First-principles data

## tetragonal intermetallic Lu$_{2}$Ru (space group I4/mcm), (211) surface plane
GGA-PBE results
surface energy per unit area: 1.10 J/m^2

## rhombohedral Ba$_{2}$CuO$_{2}$Br (space group R$\bar{3}$m), (0001) surface plane
r²SCAN+rVV10 results
surface energy per unit area: 0.58 J/m^2

## ζ′-Au$_{5}$Sn, (0001) surface plane
GGA-PBE results
surface energy per unit area: 0.62 J/m^2

## orthorhombic BaSrCuSi (barium strontium copper silicide) (space group Pmmn), (001) surface plane
r²SCAN results
surface energy per unit area: 0.29 J/m^2

## Sr2Ir3Ge (space group R-3m), (0001) surface
r²SCAN results
surface energy per unit area: 0.72 J/m^2

## half-Heusler LuPdBi (space group F-43m), (100) surface, another cut
r²SCAN+rVV10 results
surface energy per unit area: 1.34 J/m^2

## cubic YRhSb (yttrium rhodium antimonide) (space group F$\bar{4}$3m), (110) surface plane
r²SCAN results
surface energy per unit area: 1.11 J/m^2

## tetragonal La$_{2}$CdSe$_{4}$ (lanthanum cadmium selenide) (space group I$\bar{4}$2d), (211) surface plane
r²SCAN+rVV10 results
surface energy per unit area: 0.65 J/m^2

## orthorhombic intermetallic NbRh (space group Pmma), (011) surface plane
GGA-PBE results
surface energy per unit area: 2.13 J/m^2

## Li2PtPb (space group F-43m), (111) surface
r²SCAN+rVV10 results
surface energy per unit area: 0.86 J/m^2

## tetragonal intermetallic CaHf$_{4}$Pd$_{3}$ (space group P4/mmm), (001) surface plane, different surface termination
r²SCAN results
surface energy per unit area: 1.30 J/m^2

## face-centered cubic protactinium metal, (211) surface plane
r²SCAN results
surface energy per unit area: 1.81 J/m^2

## tetragonal intermetallic LaTa$_{6}$Ru$_{3}$ (space group P4/mmm), (001) surface plane
r²SCAN results
surface energy per unit area: 0.69 J/m^2

## trigonal HfSn$_{2}$S$_{6}$ (hafnium tin sulfide) (space group P$\bar{3}$m1), (0001) surface plane, different surface termination
r²SCAN+rVV10 results
surface energy per unit area: 0.14 J/m^2

## hexagonal BeWN$_{2}$ (beryllium tungsten nitride) (space group P6$_{3}$mc), (10$\bar{1}$3) surface plane
r²SCAN results
remark: may be polar
surface energy per unit area: 2.94 J/m^2

## LaIrGe (space group I41md), (112) surface
r²SCAN+rVV10 results
surface energy per unit area: 1.31 J/m^2

## trigonal intermetallic MgAu$_{9}$ (space group P$\bar{3}$m1), (20$\bar{2}$1) surface plane
r²SCAN results
surface energy per unit area: 0.88 J/m^2

## tetragonal intermetallic BaNiGa$_{3}$ (space group I4mm), (001) surface plane, NM calculation
r²SCAN results
surface energy per unit area: 0.61 J/m^2

## KN3 (space group R-3m), (11-23) surface
r²SCAN+rVV10 results
surface energy per unit area: 0.24 J/m^2

## tetragonal ditantalum boride (space group I4/mcm), (112) surface plane
r²SCAN results
surface energy per unit area: 3.40 J/m^2

## cubic intermetallic LaCu$_{2}$In (space group Fm$\bar{3}$m), (100) surface plane
GGA-PBE results
surface energy per unit area: 0.92 J/m^2

## beta-molybdenum diboride, (10$\bar{1}$4) surface plane
r²SCAN+rVV10 results
surface energy per unit area: 2.73 J/m^2

## rhombohedral Sr$_{2}$Rh$_{3}$Ge (strontium rhodium germanide) (space group R$\bar{3}$m), (0001) surface plane
r²SCAN results
surface energy per unit area: 0.96 J/m^2

## cubic intermetallic LaIr (space group Pm$\bar{3}$m), (110) surface plane
GGA-PBE results
surface energy per unit area: 0.81 J/m^2

## tetragonal CsPd$_{2}$Si$_{2}$ (cesium palladium silicide) (space group I4/mmm), (001) surface plane
r²SCAN+rVV10 results
surface energy per unit area: 0.44 J/m^2

## orthorhombic AcIr$_{2}$B$_{2}$ (actinium iridium boride) (space group Fddd), (111) surface plane
GGA-PBE results
surface energy per unit area: 1.17 J/m^2

## cubic intermetallic La$_{2}$PtIn (space group Fm$\bar{3}$m), (110) surface plane
GGA-PBE results
surface energy per unit area: 0.38 J/m^2

## Heusler Co$_{2}$ZrSn (space group Fm$\bar{3}$m), (111) surface plane
GGA-PBE results
surface energy per unit area: 1.93 J/m^2

## cubic intermetallic BaAuGa (space group P2$_{1}$3), (100) surface plane
r²SCAN results
surface energy per unit area: 0.77 J/m^2

## tetragonal KNi$_{2}$As$_{2}$ (potassium nickel arsenide) (space group I4/mmm), (001) surface plane, NM calculation
GGA-PBE results
surface energy per unit area: 0.32 J/m^2

## tetragonal LaAgSi (lanthanum silver silicide) (space group I4$_{1}$md), (110) surface plane
r²SCAN+rVV10 results
surface energy per unit area: 1.25 J/m^2

## orthorhombic La$_{2}$AlGe (lanthanum aluminum germanide) (space group Pmmn), (001) surface plane
GGA-PBE results
surface energy per unit area: 0.56 J/m^2